Computed values

Ir interstitial in a-W64B20N16 (initially placed in the largest voids and relaxed, averaged over sites) was studied in RPBE on r2SCAN geometries (remark: not checked against measurements; a learned potential made the glass), where its solution energy (against bulk Ir) equals 0.18 eV.
Within PBEsol on rescaled r2SCAN geometries, interstitial Cl in cubic Cu in Fm-3m, #225 (minimum-energy position, CN = 6 (Cl–Cu), via dissociation of HCl into dissolved Cl and free H2) (remark: not checked against measurements; the small cell strains the interstitial, raising its energy) is found to have a solution energy (without zero-point energy) of 5.02 eV and a solution energy (with zero-point energy from r2SCAN) of 5.02 eV.
F at a vacancy trap on the Si sublattice of orthorhombic TiSi2 in Fddd, #70 (F neighbouring 2 Ti and 1 Si, vacancy creation included, F from HF precursor giving off H2, Si removed to its elemental phase) was studied in r2SCAN+rVV10 on rescaled r2SCAN geometries (remark: not checked against measurements), where its solution energy (without zero-point energy) equals 2.11 eV and its solution energy (with zero-point energy from r2SCAN) equals 2.04 eV.
Within DD-PBE0 on r2SCAN geometries, interstitial Ru in a-SiN:H with 20 at.% H (defect charge +3, EF at mid-gap, mean over cells (lowest-energy site in each)) (remark: not checked against measurements; the glass is a bond-switching model; charge or spin leaves the guest in some cells; the guest binds to a flaw of the glass in some cells; this method may prefer other sites) is found to have a solution energy (against a free Ru atom) of 0.66 eV.
Li interstitial in a-Si3N4 (defect charge +1, EF at mid-gap, mean over cells (lowest-energy site in each)) was studied in r²SCAN (remark: not checked against measurements; a learned potential made the glass; the guest binds to a flaw of the glass in some cells; the glass settled further in some cells), where its solution energy (against bulk Li) equals -1.43 eV and its solution energy (against a free Li atom) equals -3.01 eV.
Within PBEsol on r2SCAN geometries, one additional Mo atom in an amorphous SiO2 network carrying one OH group per six Si atoms (defect charge +1, EF at mid-gap, mean over cells (lowest-energy site in each)) (remark: not checked against measurements; the glass is a bond-switching model; the glass settled further in some cells) is found to have a solution energy (against bulk Mo) of 3.67 eV and a solution energy (against a free Mo atom) of -3.45 eV.
A Ru atom occupying a Nb lattice site in cubic NbC in Fm-3m, #225 (rich limits from the elemental reference phases or the onset of spontaneous vacancy formation, neglecting secondary compound phases) was studied in r²SCAN (remark: not checked against measurements), where its solution energy (Nb-rich, Ru from bulk Ru) equals 1.88 eV and its solution energy (C-rich, Ru from bulk Ru) equals 1.82 eV.
Within RPBE on r2SCAN geometries, an extra Mo atom in amorphous Ru50Ti50 (relaxed from the largest voids, mean over sites) (remark: not checked against measurements; a learned potential made the glass; the glass settled further at some sites) is found to have a solution energy (against bulk Mo) of 0.50 eV.
Mo interstitial in a-La2O3 (defect charge +3, EF at mid-gap, mean over cells (lowest-energy site in each)) was studied in r2SCAN+rVV10 on r2SCAN geometries (remark: not checked against measurements; a learned potential made the glass; the glass settled further in some cells), where its solution energy (against bulk Mo) equals 0.08 eV and its solution energy (against a free Mo atom) equals -5.91 eV.
Within r2SCAN+rVV10 on r2SCAN geometries, one additional Al atom in an sp²-bonded amorphous BN network (defect charge +1, EF at mid-gap, mean over cells (lowest-energy site in each)) (remark: not checked against measurements; the glass is a bond-switching model) is found to have a solution energy (against bulk Al) of -3.37 eV and a solution energy (against a free Al atom) of -7.11 eV.
Cu interstitial in a-Y2O3 (defect charge -1, EF at mid-gap, mean over cells (lowest-energy site in each)) was studied in PBEsol on r2SCAN geometries (remark: not checked against measurements; a learned potential made the glass; charge or spin leaves the guest in some cells; the glass settled further in some cells), where its solution energy (against bulk Cu) equals 2.39 eV and its solution energy (against a free Cu atom) equals -1.68 eV.
Within r2SCAN+rVV10, one Ar atom in organosilicate glass (SiCOH) with 25% of the bridging O atoms replaced by CH2 (Si32C16O48H32 supercell) (guest in the most stable position of one cell, its centre 2.75 Å from the nearest atom of the empty glass, nearest guest–host pair Ar–H at 2.84 Å) (remark: not checked against measurements; the glass is a bond-switching model) is found to have a solution energy (from the free gas, negative if bound) of -0.27 eV and a zero-point correction to the solution energy of 0.01 eV.
Interstitial I in tetragonal Al2Cu in I4/mcm, #140 (most stable site, I next to 8 Al and 4 Cu, host Al displaced off the lattice sites, I taken from I2 gas) was studied in r²SCAN (remark: not checked against measurements; the small cell strains the interstitial, raising its energy), where its solution energy (without zero-point energy) equals 4.58 eV and its solution energy (with zero-point energy) equals 4.60 eV.
Within RPBE on r2SCAN geometries, interstitial Ga in NiSi in Pnma (remark: not checked against measurements; it pushes an atom of Ni off its site) is found to have a solution energy (against bulk Ga) of 2.60 eV.
In on Al's site in NiAl in Pm-3m (rich limits set by the pure elements or spontaneous vacancies, ignoring other compounds) was studied in optB86b-vdW on r2SCAN geometries (remark: not checked against measurements), where its solution energy (Ni-rich, In from bulk In) equals 0.25 eV and its solution energy (Al-rich, In from bulk In) equals 1.31 eV.
Within RPBE on r2SCAN geometries, Ag interstitial in a-Ta40W35Si25 (initially placed in the largest voids and relaxed, averaged over sites) (remark: not checked against measurements; a learned potential made the glass; the glass settled further at some sites) is found to have a solution energy (against bulk Ag) of 1.92 eV.
Within optB86b-vdW on r2SCAN geometries, a Pt atom occupying a Zr lattice site in cubic ZrN in Fm-3m, #225 (rich limits from the elemental reference phases or the onset of spontaneous vacancy formation, neglecting secondary compound phases) (remark: not checked against measurements) is found to have a solution energy (Zr-rich, Pt from bulk Pt) of 5.16 eV and a solution energy (N-rich, Pt from bulk Pt) of 2.34 eV.
Within PBEsol on r2SCAN geometries, Ag on Ti's site in TiC in Fm-3m (rich limits set by the pure elements or spontaneous vacancies, ignoring other compounds) (remark: not checked against measurements) is found to have a solution energy (Ti-rich, Ag from bulk Ag) of 6.23 eV and a solution energy (C-rich, Ag from bulk Ag) of 5.56 eV.
Within DD-PBE0 on r2SCAN geometries, an extra Zn atom in amorphous SiOₓ with x = 1.5 (charge 0, mean over cells' lowest sites) (remark: not checked against measurements; the glass is a bond-switching model) is found to have a solution energy (against a free Zn atom) of 0.15 eV.
Within r2SCAN+rVV10 on r2SCAN geometries, an added sodium atom in densified amorphous SiO2 (defect charge +1, EF at mid-gap, mean over cells (lowest-energy site in each)) (remark: not checked against measurements; the glass is a bond-switching model) is found to have a solution energy (against bulk Na) of -2.08 eV and a solution energy (against a free Na atom) of -3.21 eV.
B trapped at a vacancy of Al in RhAl in Pm-3m (B next to 4 Rh and 1 Al, including the vacancy's formation, B taken from B2H6 with release of H2, removed Al referred to the pure element) was studied in RPBE on rescaled r2SCAN geometries (remark: not checked against measurements), where its solution energy (without zero-point energy) equals 3.10 eV and its solution energy (with zero-point energy from r2SCAN) equals 2.74 eV.
Ni on Si's site in WSi2 in I4/mmm (rich limits set by the pure elements or spontaneous vacancies, ignoring other compounds) was studied in optB86b-vdW on r2SCAN geometries (remark: not checked against measurements; may not be converged with the cell's size), where its solution energy (W-rich, Ni from bulk Ni) equals 0.55 eV and its solution energy (Si-rich, Ni from bulk Ni) equals 1.01 eV.
Within HSE06 on r2SCAN geometries, an extra Zn atom in amorphous SiO2 (charge 0, mean over cells' lowest sites) (remark: not checked against measurements; a learned potential made the glass) is found to have a solution energy (against a free Zn atom) of 0.09 eV.
Within PBEsol on r2SCAN geometries, W interstitial in a-Ti42Si8N50 (initially placed in the largest voids and relaxed, averaged over sites) (remark: not checked against measurements; a learned potential made the glass; the glass settled further at some sites) is found to have a solution energy (against bulk W) of 0.55 eV.
Within PBE0-D3(BJ) on r2SCAN+rVV10 geometries, one HCl molecule in SiO2 with an amorphous structure (guest in the most stable position of one cell, its centre 3.03 Å from the nearest atom of the empty glass, nearest guest–host pair H–O at 1.90 Å) (remark: not checked against measurements; a learned potential made the glass) is found to have a solution energy (from the free gas, negative if bound) of -0.41 eV.
Ru interstitial in a-Ni50Ta50 (initially placed in the largest voids and relaxed, averaged over sites) was studied in RPBE on r2SCAN geometries (remark: not checked against measurements; a learned potential made the glass), where its solution energy (against bulk Ru) equals 0.24 eV and its solution energy at the easiest hop's saddle (against bulk Ru) equals 1.44 eV.
Within DD-PBE0 on r2SCAN geometries, an extra Sb atom in fluorosilicate glass (SiOF) with 7% F (defect charge 0, energetically preferred site of each cell, arithmetic mean over cells) (remark: not checked against measurements; the glass is a bond-switching model) is found to have a solution energy (against a free Sb atom) of 0.40 eV.
Within PBEsol on r2SCAN geometries, interstitial Cu in cubic TaC in Fm-3m, #225 (remark: not checked against measurements) is found to have a solution energy (against bulk Cu) of 6.37 eV.
Within r2SCAN+rVV10, one H2 molecule in BPSG dielectric containing three boron and two phosphorus atoms per 14 silicon atoms (represented by Si28B6P4O75) (guest in the most stable position of one cell, its centre 3.06 Å from the nearest atom of the empty glass, nearest guest–host pair H–O at 2.73 Å) (remark: not checked against measurements; the glass is a bond-switching model) is found to have a solution energy (from the free gas, negative if bound) of -0.16 eV and a zero-point correction to the solution energy of 0.06 eV.
Within PBEsol on r2SCAN geometries, Pd interstitial in a-Ta2N (initially placed in the largest voids and relaxed, averaged over sites) (remark: not checked against measurements; a learned potential made the glass; the glass settled further at some sites) is found to have a solution energy (against bulk Pd) of -0.67 eV.
Within PBEsol on r2SCAN geometries, an Ag atom occupying a Ti lattice site in tetragonal Al3Ti in I4/mmm, #139 (remark: not checked against measurements) is found to have a solution energy (against bulk Ag and bulk Ti) of 1.96 eV.
Ru on Si's site in TaSi2 in P6222 (rich limits set by the pure elements or spontaneous vacancies, ignoring other compounds) was studied in optB86b-vdW on r2SCAN geometries (remark: not checked against measurements), where its solution energy (Ta-rich, Ru from bulk Ru) equals 0.74 eV and its solution energy (Si-rich, Ru from bulk Ru) equals 1.42 eV.